[PBEsol] CsRbSnBr6 (F-43m, No. 216): density = 4.405 g/cm³, mean distance to the nearest neighbour = 2.881 Å, lattice constant a = 10.72 Å, mean distance from Rb to its 12 nearest neighbours = 3.790 Å, mean distance from Cs to its 12 nearest neighbours = 3.790 Å
[SG4] WMo9 (P4/mmm), (110) surface, 8.9 Å film (remark: doubtful): density of states within about 0.2 eV of the Fermi level = 0.945 states/eV per atom
[LDA] Zr5In (Cmmm, No. 65) (remark: doubtful: it includes the strain energy of another functional's geometry): energy of formation = -0.16 eV/atom
[HSE06] Ca3In4O9 (R32, No. 155): calculated band gap = 3.17 eV
[LDA] chalcopyrite CuAlSe2 (I-42d): calculated band gap = 0.86 eV; vs observed: band gap = 2.65 eV (chalcopyrite, 110 K)
[HSE06+D3(BJ)] Ta2AgF12 (P-1, No. 2), atomically thin sheet, 2-layer-thick film: work function = 9.24 eV
[r2SCAN] Pd3Cu7(100) surface (C2/m, No. 12), film thickness 6.4 Å: calculated band gap = 0.00 eV
[PET-OMAD-S (machine-learned potential)] SrMgAu2Zn2 (P-3m1, No. 164): bulk modulus = 63 GPa
[r2SCAN] BeZn3Te4 (P-43m, No. 215), Ga-on-Zn substitution (GaZn), 1-in-12 replacement: substitution energy = 1.52 eV
[SevenNet-l3i5 (machine-learned potential)] Ti10CuSb5 (C2, No. 5), neutral H interstitial (H_{i}), 32-atom cell, chemical potentials of the pure elements: defect formation energy = -0.44 eV
[rev-vdW-DF2] Ag5Cu4 (P31m, No. 157): density of states within about 0.4 eV of the Fermi level = 0.260 states/eV per atom
[TM] LaPb (I4_1/amd, No. 141): calculated band gap = 0.00 eV
[r2SCAN] Pb4SSeTe2 (R-3m, No. 166), P-on-Se substitution (PSe), 1-in-4 replacement: substitution energy = 1.95 eV
[PBEsol] InMn2GaO6 (R3), F substituting for O (3-fold site), 1 in 24: net spin moment of the cell = 33 μB, largest spin moment on one atom = 3.928 μB
[PBEsol] BaMo2F8(010) surface (Immm, No. 71), film thickness 8.3 Å (remark: not the ground state): largest spin moment on one atom = 1.850 μB
[HSE06] chalcopyrite CdGeAs2, Ca-on-Cd substitution (CaCd), 1-in-10 replacement (remark: doubtful: it includes the strain energy of another functional's geometry): substitution energy = -1.04 eV